Calculated properties

With r²SCAN+rVV10, we obtain for Sr2RuC18H18Br6 (space group P-1) a heat of formation of -0.38 eV/atom.
With r²SCAN+rVV10, we obtain for Cs2Tl2PtSn2Te9 (space group Fmmm) a heat of formation of -0.49 eV/atom.
Calculations on MnFe2TiO6 (space group R3) with r²SCAN+U yield a heat of formation of -2.25 eV/atom.
Calculations on CaZn2Si2 (space group I4/mmm) with r2SCAN meta-GGA yield a heat of formation of -0.34 eV/atom.
Calculations on Cs2Pt3SnTe6 (space group R-3m) with r²SCAN+rVV10 yield a heat of formation of -0.63 eV/atom.
With r2SCAN meta-GGA, we obtain for ScAl4Ti5N10 (space group P3m1) a heat of formation of -1.77 eV/atom.
Measurements on LaB6 (Pm-3m) find a formation enthalpy of -400 kJ/mol, or -0.592 eV/atom (cubic hexaboride). With r2SCAN meta-GGA, we obtain for LaB6 (space group Pm-3m) a heat of formation of -0.63 eV/atom.
With r2SCAN meta-GGA, we obtain for CoZn (space group I41/amd) a heat of formation of 0.05 eV/atom.
Calculations on Pb2LaMo3O12 (space group P-1) with r²SCAN+U yield a heat of formation of -2.20 eV/atom.
With r²SCAN+rVV10, we obtain for Cu3TiTe4 (space group P-43m) a heat of formation of -0.37 eV/atom.
Calculations on MgRu2O8 (space group P1) with r²SCAN+rVV10 yield a heat of formation of -1.06 eV/atom.
Calculations on MgCo2MnO6 (space group R3) with r²SCAN+U yield a heat of formation of -1.75 eV/atom.
With optB86b-vdW, we obtain for CsK8Br (space group P3m1) a heat of formation of -0.35 eV/atom.
Calculations on Lu3GeSe2 (space group Immm) with r²SCAN+rVV10 yield a heat of formation of -1.69 eV/atom.
Calculations on Bi2Ti2O7 (space group P41212) with r2SCAN meta-GGA yield a heat of formation of -2.40 eV/atom.
With r²SCAN+rVV10, we obtain for CsTaTe3 (space group P63/mmc) a heat of formation of -0.74 eV/atom.
With r2SCAN meta-GGA, we obtain for V7WO16 (space group Fmmm) a heat of formation of -2.59 eV/atom.
Calculations on GeClF2 (space group I4/mcm) with r²SCAN+rVV10 yield a heat of formation of -1.76 eV/atom.
Calculations on Zn2GeON2 (space group I-4m2) with r2SCAN meta-GGA yield a heat of formation of -0.73 eV/atom.
With r²SCAN+U, we obtain for Nb2VO4 (space group Pnnm) a heat of formation of -2.54 eV/atom.
Calculations on CuAsTe2 (space group Pnma) with HSE06+D3 yield a heat of formation of 0.00 eV/atom.
Calculations on Ba3BiC3H3TeIF6 (space group P3) with rev-vdW-DF2 yield a heat of formation of -2.09 eV/atom.
Calculations on KMo2O4 (space group P1) with HSE06 hybrid DFT yield a heat of formation of -1.90 eV/atom.
With r2SCAN meta-GGA, we obtain for Cs3AlO3 (space group C2/m) a heat of formation of -2.08 eV/atom.
Calculations on Pd2CuSn (space group P4/mmm) with r2SCAN meta-GGA yield a heat of formation of -0.35 eV/atom.
With r²SCAN+rVV10, we obtain for KBa3AgHgBi2 (space group Pmm2) a heat of formation of -0.76 eV/atom.
With r2SCAN meta-GGA, we obtain for LiBC (space group P63/mmc) a heat of formation of -0.45 eV/atom.
Calculations on TaZn2 (space group Fd-3m) with r²SCAN+rVV10 yield a heat of formation of -0.17 eV/atom.
Calculations on Ba7Bi8O24 (space group I-4) with r2SCAN meta-GGA yield a heat of formation of -1.87 eV/atom.
Calculations on Nb8V2Tc4O7 (space group P4/mmm) with r2SCAN meta-GGA yield a heat of formation of -1.50 eV/atom.
Calculations on Sc2SbBr2 (space group P-3m1) with DFT (PBEsol) yield a heat of formation of -1.36 eV/atom.
Calculations on LiInSb2 (space group P-421m) with r2SCAN meta-GGA yield a heat of formation of -0.29 eV/atom.